HISS gives a Ti-for-vanadium substitution in Cr3Si-type V3Ni (1 out of 24) a density of states N(E) averaged over approximately EF ± 0.4 eV of 0.718 states/eV per atom.
r2SCAN+rVV10 predicts that Mn2Pd6Ag (C2/m) (remark: not the ground state) has a magnetic moment of 1.09 μ_B/atom.
PBEsol gives the (010) Ta3Nb2VC6 surface (C2/m) (thickness t = 9.3 Å) a density of states N(E) averaged over approximately EF ± 0.2 eV of 0.433 states/eV per atom.
BEEF-vdW gives In2SbSe (C2/m) a cell volume per atom of 28.3 A^3/atom.
HSEsol gives an As-for-Sb substitution in CsCaSbBr6 (P312) (doped with 25% arsenic) a calculated width of the largest electronic gap close to EF of 3.876 eV and a calculated ε(lowest unoccupied) − ε(highest occupied) of 3.876 eV.
r²SCAN gives a neutral Hf-on-Pd antisite (site 3 of 4) in LaHf2Pd9 (P4/mmm) (24-atom cell, from the pure elements) a defect formation energy of 2.48 eV.
MACE-MPA-0 (machine-learned potential) predicts that HfAuAl (P-62m) has a lowest Γ-point phonon frequency excluding acoustic modes (imaginary reported as negative) of 61.44 cm⁻¹.
r²SCAN gives the (101) YHfNi surface (P4/nmm) (thickness t = 14.6 Å) a density of states N(E) averaged over approximately EF ± 0.2 eV of 0.912 states/eV per atom.
r2SCAN-L gives an ultrathin sheet of ordered HfS1.5Te0.5 (C2/m) (layer count 2) an ionization potential of 5.09 eV.
SevenNet-0 (machine-learned potential) gives Ba2SnO4 (barium orthostannate) (Ama2) a bulk modulus K of 51 GPa.
PBEsol predicts that a Se-for-Ta substitution in 1T-tantalum disulfide (1 out of 9) has a density of states N(E) averaged over approximately EF ± 0.4 eV of 0.394 states/eV per atom.
PBEsol predicts that FrK2CrO4 (I-42m) has a lowest Γ-point phonon frequency excluding acoustic modes (imaginary reported as negative) of 58.94 cm⁻¹.
r²SCAN gives Fe2Pt2PdMn2Ni (C2/m) (remark: doubtful: it relaxed to a cell whose proportions differ from the given one's by over 8%) a magnetic moment of 2.04 μ_B/atom.
SevenNet-l3i5+D3(BJ) (machine-learned potential) predicts that an ultrathin sheet of HgSe (mercury selenide) (Pnma) (1 ML) has a cleavage energy of 0.46 J/m^2.
HSE06 gives a N-for-C substitution (site 1 of 3) in Nb2V2C3 (R3m) (1 out of 12) a density of states N(E) averaged over approximately EF ± 0.4 eV of 0.353 states/eV per atom.
r²SCAN predicts that Sr2NiPt3Ge4 (P-4m2) has a cell volume per atom of 19.2 A^3/atom.